{"compound": "amorphous InGaZnO4 cooled from the melt at 3 K/ps", "system": "In atom (bonded to 4 O; 3.80 Å from the defect) at an O vacancy (charge +2; the missing O was bonded to 2 In, 1 Ga and 1 Zn; nearest metals Zn at 2.0 Å, In at 2.4 Å, Ga at 2.6 Å, In at 2.8 Å and Zn at 3.2 Å)", "method": "DFT (r2SCAN)", "remark": "such values missed their lab check, which had only other elements; a learned potential made the glass", "C_Q(¹¹⁵In) [MHz]": -213, "electric field gradient asymmetry parameter": 0.85}